{"compound": "Ba5Te3I3", "space_group": "C2/m", "method": "r²SCAN", "net magnetic moment μ [μB/atom]": 0.00}
{"compound": "monoclinic titanium tritelluride", "space_group": "P21/m", "method": "rev-vdW-DF2", "net magnetic moment μ [μB/atom]": 0.00}
{"compound": "TeS2", "space_group": "R-3m", "method": "r2SCAN+rVV10", "net magnetic moment μ [μB/atom]": 0.00}
{"compound": "orthorhombic Cu3VSe2S2", "space_group": "Cmm2", "method": "r²SCAN", "net magnetic moment μ [μB/atom]": 0.00}
{"compound": "alpha-Hf2O(PO4)2", "space_group": "C2/m", "method": "r²SCAN", "net magnetic moment μ [μB/atom]": 0.00}
{"compound": "AlSe", "space_group": "R3m", "method": "HSE06+D3", "net magnetic moment μ [μB/atom]": 0.00}
{"compound": "ScAu2In", "space_group": "Fm-3m", "method": "r²SCAN", "net magnetic moment μ [μB/atom]": 0.00}
{"compound": "monoclinic La2N2S", "space_group": "C2/m", "method": "r²SCAN", "net magnetic moment μ [μB/atom]": 0.00}
{"compound": "rhombohedral cadmium orthotellurate", "space_group": "R-3", "method": "r²SCAN", "net magnetic moment μ [μB/atom]": 0.00}
{"compound": "PrRhIn4", "space_group": "Cmcm", "method": "r2SCAN+rVV10", "remark": "4f moments left out", "net magnetic moment μ [μB/atom]": 0.00}
{"compound": "tetragonal YCuOSe", "space_group": "P4/nmm", "method": "r²SCAN", "net magnetic moment μ [μB/atom]": 0.00}
{"compound": "CoNi8", "space_group": "I4/mmm", "method": "r²SCAN", "net magnetic moment μ [μB/atom]": 0.87}